Formula & Space group & Method & Result \\
\hline
Pd$_{8}$Cu$_{2}$S & Immm & r²SCAN & colour parameter L* 80; a* 0.00; b* value 2; CIELAB chroma 2 \\
CsLa(SeO$_{4}$)$_{2}$ & P$\bar{3}$ & r²SCAN & electron effective mass m$_{n}$* (density of states) 0.74 m_0; N$_{C}$ (300 K) 1.6e+19 per cm³; gap to the next-higher conduction band 0.56 eV; hole effective mass m$_{h}$* 5.2 m_0; valence-band density-of-states effective mass 8.8 m_0; effective DOS N$_{v}$ (T = 300 K) 6.5e+20 per cm³ \\
Cs$_{2}$CoPd$_{2}$S$_{4}$ & Fmmm & HSE06 & calculated bandgap energy 2.1 eV \\
C3H2AgN3O3 & No. 14 & r2SCAN+rVV10 & number of 2p electrons per nitrogen atom in filled states 3.2; VBM-referenced center of mass of the occupied N 2p partial DOS -5.60 eV; number of 1s electrons per hydrogen atom in filled states 0.5; VBM-referenced center of mass of the occupied H 1s partial DOS -8.16 eV \\